Computed values

With HSE06 hybrid DFT, we obtain for Cs2TlRuCl6 in Fm-3m a largest absolute integrated magnetization in any Ru atomic sphere of 0.77 Bohr magnetons.

With HSE06 hybrid DFT, we obtain for CaFe2(PO4)2 in C2/c a largest absolute integrated magnetization in any Fe atomic sphere of 3.46 Bohr magnetons.

Calculations on Rb4PtO4 in I4/m with HSE06 hybrid DFT yield a largest absolute integrated magnetization in any Pt atomic sphere of 0.71 Bohr magnetons and a largest absolute integrated magnetization in any O atomic sphere of 0.32 Bohr magnetons.

Calculations on Sr2MnRuO6 in I4/m with HSE06 hybrid DFT yield a largest absolute integrated magnetization in any Mn atomic sphere of 3.24 Bohr magnetons, a largest absolute integrated magnetization in any Ru atomic sphere of 1.63 Bohr magnetons and a largest absolute integrated magnetization in any O atomic sphere of 0.17 Bohr magnetons.

With HSE06 hybrid DFT, we obtain for RbCaUBr6 in P-31c a largest absolute integrated magnetization in any U atomic sphere of 2.79 Bohr magnetons.

With HSE06 hybrid DFT, we obtain for KCrCl2F in P4/mmm a largest absolute integrated magnetization in any Cr atomic sphere of 3.09 Bohr magnetons.

Calculations on Cu3Mn3Te2O16 in Cm with HSE06 hybrid DFT yield a largest absolute integrated magnetization in any Mn atomic sphere of 2.66 Bohr magnetons, a largest absolute integrated magnetization in any Cu atomic sphere of 1.04 Bohr magnetons and a largest absolute integrated magnetization in any O atomic sphere of 0.23 Bohr magnetons.

Calculations on CoMnAsO6 in C2/c with HSE06 hybrid DFT yield a largest absolute integrated magnetization in any Co atomic sphere of 3.14 Bohr magnetons, a largest absolute integrated magnetization in any Mn atomic sphere of 2.56 Bohr magnetons and a largest absolute integrated magnetization in any O atomic sphere of 0.11 Bohr magnetons.

With HSE06 hybrid DFT, we obtain for Tl3Mn2GeCl9 in P-3m1 a largest absolute integrated magnetization in any Mn atomic sphere of 4.43 Bohr magnetons.

With HSE06 hybrid DFT, we obtain for BaAsTeO6 in P312 a largest absolute integrated magnetization in any Te atomic sphere of 0.14 Bohr magnetons and a largest absolute integrated magnetization in any O atomic sphere of 0.12 Bohr magnetons.

With HSE06 hybrid DFT, we obtain for Li2CaMnCl6 in R3 a largest absolute integrated magnetization in any Mn atomic sphere of 4.51 Bohr magnetons.

With HSE06 hybrid DFT, we obtain for Fe4(C2O4)(PO4)2·2H2O in P21/c a largest absolute integrated magnetization in any Fe atomic sphere of 3.42 Bohr magnetons.